* Zn2SnO4 (P4122), with 12.5% of Sn replaced by Si (1.5 × 10^21 cm^-3), regularly spaced neutral dopants, constrained to the pristine r2SCAN cell, no SO coupling: r2SCAN (remark: not checked against measurements) rms electron–impurity matrix element times supercell volume at momentum transfer 0.81 Å⁻¹, 1.69 eV from the band edge 39 eV Å³